Computed values

With BEEF-vdW, we obtain for YSc3Pd8Cu4 (Immm) (remark: doubtful: it includes the strain energy of another functional's geometry) a ΔHf of -0.7 eV per atom.
With PET-OMat-S (machine-learned potential), we obtain for BaNiSn (P2_13) a ΔHf of -0.4 eV per atom.
With MACE-MPA-0 (machine-learned potential), we obtain for ordered Na0.5Li0.5VSe1.25S0.75 (Cm) a ΔHf of -0.9 eV per atom.
With vdW-DF-cx, we obtain for BaMg6Ag2 (P4/mmm) (remark: doubtful: it includes the strain energy of another functional's geometry) a ΔHf of -0.1 eV per atom.
Calculations on SrMoF6 (R-3) with r2SCAN meta-GGA yield a ΔHf of -3.3 eV per atom.
Calculations on Ag3PSe4 (I-42m) with r2SCAN meta-GGA yield a ΔHf of -0.1 eV per atom.
Calculations on Zr2TaSe5Te (Cm) with rev-vdW-DF2 (remark: doubtful: it includes the strain energy of another functional's geometry) yield a ΔHf of -1.1 eV per atom.
With r2SCAN meta-GGA, we obtain for Mg4Cu2Zn (R-3m) a ΔHf of 0.0 eV per atom.
Calculations on SrAuIn (Pnma) with HSE06 hybrid DFT (remark: doubtful: it includes the strain energy of another functional's geometry) yield a ΔHf of -0.7 eV per atom.
With PET-OMAD-S (machine-learned potential), we obtain for CdSbP (C2) a ΔHf of 0.0 eV per atom.
Calculations on InGaAl2B2Sb6 (P1) with r2SCAN meta-GGA yield a ΔHf of 0.1 eV per atom.
With MACE-MPA-0 (machine-learned potential), we obtain for Mg4In3 (Immm) a ΔHf of -0.1 eV per atom.